Calculated properties

When strontium ye'elimite (Sr₄Al₆O₁₂(SO₄)) in I4̄3m is calculated with r2SCAN, the 3p orbital population per Al atom (occupied states) is 0.7, the band center ε_3p − E_VBM of occupied Al states is -2.53 eV, the 3p orbital population per S atom (occupied states) is 1.2, the band center ε_3p − E_VBM of occupied S states is -6.21 eV, the 2p orbital population per O atom (occupied states) is 5.2 and the band center ε_2p − E_VBM of occupied O states is -1.83 eV. When SrBeTh2N4 in Cmcm is calculated with r2SCAN, the 6d orbital population per Th atom (occupied states) is 1.8, the band center ε_6d − E_VBM of occupied Th states is -2.49 eV, the 5f orbital population per Th atom (occupied states) is 0.7, the band center ε_5f − E_VBM of occupied Th states is -1.38 eV, the 2p orbital population per N atom (occupied states) is 4.1 and the band center ε_2p − E_VBM of occupied N states is -1.75 eV. When monoclinic K₂In₂GeO₆ in C2/m is calculated with r2SCAN, the 4s orbital population per Ge atom (occupied states) is 0.7, the band center ε_4s − E_VBM of occupied Ge states is -6.67 eV, the 4p orbital population per Ge atom (occupied states) is 1.0, the band center ε_4p − E_VBM of occupied Ge states is -3.63 eV, the 2p orbital population per O atom (occupied states) is 5.0 and the band center ε_2p − E_VBM of occupied O states is -1.85 eV. We ran r2SCAN on tetragonal AcAmB₁₂ in P4/mmm and found that its 5f orbital population per Am atom (occupied states) is 6.8, its centre of gravity of the occupied Am 5f states with respect to the Fermi energy is -0.69 eV, its 2p orbital population per B atom (occupied states) is 2.4 and its centre of gravity of the occupied B 2p states with respect to the Fermi energy is -5.63 eV.